According to transition-state theory on optB88-vdW//r2SCAN+rVV10, the reaction Ru(tmm)(CO)3 → Ru(tmm)(CO)2* + CO (Ru(tmm)(CO)3 = tricarbonyl(trimethylenemethane)ruthenium) at a full inhibitor layer of aniline (bound by aniline + OH* → C6H6N* + H2O; 2.7 per nm²) on amorphous TiO2 with 4.1 OH per nm² (1.46 nm² cell, gas at 10 Pa) (remark: not checked against measurements; from a constrained structure, not a true saddle; one patch of a glass that a learned potential made; with estimated vibrations) has a decadic logarithm of the rate coefficient in s⁻¹ for reaction out of the adsorbed state at 250 °C of -2.6.
At the CCSD(T)//ωB97X-D3(BJ) level, the dissociation of gaseous BF(NH2)2 into BF(NH2) and NH2 (remark: not checked against measurements) shows a bond dissociation energy D_0 of 5.54 eV.
According to DD-PBE0 on HSE06 geometries, antisite Ga on the N sublattice in gallium nitride GaN (charge 0, spin 1, about C3v symmetry, nucleus: Ga with 4 N at 1.93 to 1.96 Å, 4.98 Å from the atom with the most spin, mean of 6 alike) has a CQ(⁶⁹Ga) of -5.75 MHz and a Voronoi spin population of the atom of 0.009 electrons.
According to CCSD(T)//ωB97X-D3(BJ), the gas-phase dissociative electron attachment e⁻ + As(SiMe3)Cl2 → AsCl2 + SiMe3⁻ (remark: not checked against measurements) has a thermodynamic threshold (T = 0 K) of 1.84 eV.
At the RPBE//r2SCAN+rVV10 level, the reaction Cl* + H* → HCl(g) (recombinative desorption) at the two atoms of one dimer (Si-Cl and Si-H) on otherwise clean Si(001)-2×1, with one Ga atom in the nearest like top site that isn't bonded to the site (2.36 nm² cell) (remark: not checked against measurements) shows a ΔE_rxn (separated products) of 2.34 eV.
At the HSE level, cubic strontium palladium silicide SrPdSi (P2_13) (DFT-r2SCAN optimised crystal structure) shows an areal ballistic conductance for transport normal to the (001) plane of 0.173 ×10¹⁵ S/m², an areal ballistic conductance for transport normal to the (110) plane of 0.185 ×10¹⁵ S/m² and an areal ballistic conductance for transport normal to the (111) plane of 0.190 ×10¹⁵ S/m².
At the harmonic transition-state theory on optB88-vdW//rev-vdW-DF2 level, the reaction Al(CH3)(Cp)* → Al(CH3)* + (Cp)* on Al-terminated γ-TiAl(110) (remark: the same calculation in rev-vdW-DF2 missed its lab check on barriers) shows a log10 of the forward rate coefficient in s⁻¹ at 200 °C of 10.1, a log10 of the forward rate coefficient in s⁻¹ at 300 °C of 10.6, a log10 of the forward rate coefficient in s⁻¹ at 400 °C of 11.0 and a log10(k_rev/s⁻¹) at 300 °C, per site at unit coverages of 7.1.
At the rev-vdW-DF2//r2SCAN+rVV10 level, the removal of one surface atom as GeCl2(g) on initially clean Ge(100)-p(2×2) with buckled dimers after adsorption of 1.6 HCl molecules per nm² (1.28 nm² supercell) (remark: not checked against measurements; an upper bound) shows a removal energy of the most easily removed site found, with surface species providing any ligands of 3.07 eV.
According to LAK on r2SCAN geometries, an In atom (bonded to 5 O at 2.11 to 2.21 Å) in non-crystalline In–Ga–Zn oxide with [In]:[Ga]:[Zn] = 10:1:1 (melt-quench model no. 4, without defects) (remark: such values missed their lab check, which had only other elements; a learned potential made the glass; the sign means little, as η is near 1) has a ¹¹⁵In C_Q of 245 MHz.
At the PBEsol+SOC + Landauer transport level, the CsCl-type IrAl(110) / Si-terminated fluorite NiSi2(111) junction (listed from the bottom up, strained by up to 1.6%, each crystal's close-packed rows turned from the last one's by 9°) (remark: the same calculation in r2SCAN missed its lab check on sharp joins of pure metals; an idealized interface) shows an area-normalized resistance of 5.85 fΩ m², an average interface reflection coefficient for electrons coming from the IrAl below of 60.8 %, a mean electron reflection probability for incidence from the upper NiSi2 of 79.9 % and a G/A (Landauer) of 0.1203 ×10¹⁵ S/m².
At the rev-vdW-DF2 level, the C2H2 adsorbate on the Al termination of θ-CuAl2(001) with an existing oxygen adlayer of 13.7 atoms nm⁻² (supercell area of 1.46 nm²) (remark: the surface itself rearranges; the layer rearranges into a lower form than its reference; an adsorbed state may be short-lived; the layer has a lower arrangement that the search missed; may include a further rebuilding of the surface) shows a nearest-neighbour C_ads–Al_surf distance of 2.02 Å, a maximum C–H bond distance in the adsorbate of 1.11 Å and a C–C bond length in the adsorbate of 1.38 Å.
At the scalar-relativistic r2SCAN level, an isolated neutral Nb–Cs atom pair (spin treatment: unrestricted, state: lowest found) shows a net unpaired electron count at an internuclear distance of 2.4 Å of 6, a net unpaired electron count at an internuclear distance of 2.6 Å of 6 and a net unpaired electron count at an internuclear distance of 2.8 Å of 6.
According to DD-PBE0, an interstitial O2 molecule in amorphous InGaZnO4 of low density (4.75 g/cm³) (at a site beside a void where it rests at charge 0 as a triplet O2 molecule, with O bonded to no metal, and O bonded to Zn at 2.45 Å) (remark: a learned potential made the glass; not checked against measurements, and a related check on crystals missed; one site in one model; includes a lasting rearrangement of the glass) has a (0/2-) CTL below the CBM of 0.88 eV, a (0/1-) CTL below the CBM of 1.22 eV and a (1-/2-) CTL below the CBM of 0.55 eV.
According to HSE06 ΔSCF on r2SCAN+rVV10 geometries, an F atom (in F5W; bonded to W; 2.6 Å above the adsorbate-free surface's top heavy atom; one of 2 alike) of reacted WF6 (split into F5W (on O and Zr) and F (on Zr)) on bare monoclinic ZrO2(-111) (coverage 0.75 per nm²) (remark: not checked against measurements; other products may be lower) has a ΔBE(F 1s) vs. F bonded to W in WF6(g) of -3.70 eV.
According to HSE, defect complex of an oxygen vacancy and an added hydrogen atom near the a-HfO2/a-SiO2 heterointerface (0.3 Å from interface 1 on the amorphous HfO2 side) (remark: one site in one model; the passivant doesn't stay bonded at the defect) has a total spin magnetic moment (q = +3) of 0.00 Bohr magnetons, a H–O bond length, the shortest bond of the H atom, in charge state +3 of 0.961 Å and an IAO charge of the H atom, charge state +3 of 0.41 e.
At the r²SCAN level, an O atom (neighbours Zn at 1.93 Å (which has 3 O), Zn at 2.00 Å (4 O), In at 2.09 Å (5 O), In at 2.13 Å (6 O); 2.77 Å from the defect) at an O vacancy holding one H (charge +1; as H on metal; the missing O was bonded to 2 In and 2 Zn; nearest metals Zn at 1.8 Å, Zn at 2.3 Å, In at 2.5 Å, In at 2.6 Å and Zn at 2.8 Å) in amorphous indium-zinc oxide (1:3 In:Zn) (remark: such values missed their lab check; a learned potential made the glass) shows an electric quadrupole coupling constant C_Q of the O-17 nucleus of 4.02 MHz and an electric field gradient asymmetry parameter of 0.34.